First-principles data

r²SCANh+SOC gives BaMgSe2O6 (R-3) a V/N of 14.8 Å³ per atom.

WC gives Co2FeLa (R-3m) an electronic DOS in a window of about ±0.2 eV centered on the Fermi energy of 1.200 states/eV per atom, a Fermi-surface average of v_F of 2.248 10⁵ m/s, a spin polarization P close to the Fermi level of -24.38 % and a largest single-site spin moment (m_max) of 2.070 μ_B.

DSH gives Al2AsSb (Pmn2_1) a computed band gap E_g of 1.40 eV.

HSE06+D3(BJ) predicts that AlGa7S8 (P3m1) has a computed minimum vertical band gap of 2.788 eV and a hole effective mass (harmonic mean over directions) of 0.507 m0.

PET-OMat-S (machine-learned potential) predicts that SnNiCuSc (F-43m) has a G_Hill of 43.83 GPa, a Hill-averaged Young's modulus of 116.7 GPa, an elastic tensor component C11 of 143.4 GPa, an elastic tensor component C12 of 101.3 GPa, an elastic tensor component C44 of 71.31 GPa and a ν (Hill average) of 0.331.

r²SCAN+D3(BJ) predicts that Zr6AlN (R-3) has an electronic DOS in a window of about ±0.2 eV centered on the Fermi energy of 0.840 states/eV per atom.

DFT-r2SCAN predicts that zinc silicate (Cmmm) has an electron band mass of 0.28 m0.

DFT-r2SCAN gives PdF3 (R-3c) a lattice parameter c of 14.15 Å, a ρ_calc of 5.126 g cm⁻³ and a mean nearest-neighbour (NN) spacing of 2.007 Å. Experimentally, it has c = 14.24 Å (D0_12).

DFT-PBEsol predicts that Pb6SiO8 (F-43m) has an electron band mass of 0.43 m0.

DFT-PBEsol gives CrNb5 (Cmmm) a Debye temperature from elastic constants of 252.2 K.

HSE12 predicts that LaSc3S4 (Pm-3m) (remark: without LO-TO splitting) has a highest-frequency Γ mode without LO–TO splitting of 391 cm^-1.

DFT-r2SCAN gives ZrRhPdAl (I-4m2) a ρλ figure of merit for basal-plane transport of 55.67 10⁻¹⁶ Ω m² and a ρ × λ parallel to the c axis of 29.23 10⁻¹⁶ Ω m².

AM05 gives KRbNa2ZrTe4 (P2) (remark: doubtful: it includes the strain energy of another functional's geometry) a formation energy of -0.90 eV/atom.

DFT-PBEsol predicts that GeSiN2O (Cc) has a K_0 of 96 GPa.

DFT-PBEsol gives YNi3Ag2 (P6/mmm) a V/N of 15.5 Å³ per atom.

DFT-r2SCAN gives InCuGeS4 (I-4) (+3% biaxial strain in the (100) plane) a lowest optical-branch frequency at the BZ center (negative for an imaginary mode) of 79.57 cm^-1, an average ε_∞ of 6.731 and an isotropically averaged refractive index n(λ → ∞) of 2.595.